[HSE06] m-HfO₂, F_O–Sc_Hf complex, charge -1, spin 1/2, on the O site with 3 Hf at a mean 2.08 Å, about C1 symmetry, nucleus: Hf with 7 O at 2.07 to 2.24 Å, 3.22 Å from the atom with the most spin: ∫(ρ↑ − ρ↓) dV over the atom's Voronoi cell = 0.159 electrons, s contribution to the site's PAW-sphere spin magnetisation = 0.001 electrons, p-orbital spin population in the atom's PAW sphere = 0.002 electrons, atomic d spin population ρd (PAW sphere) = 0.132 electrons